{"formula": "InAl2NAs2", "sg": "No. 44", "case": "biaxially strained by -2.25% in the (100) plane", "xc": "DFT (LDA)", "V/N [Å3/atom]": 19}
{"formula": "In2B3As2Sb3", "sg": "R3m", "xc": "SG4", "V/N [Å3/atom]": 21}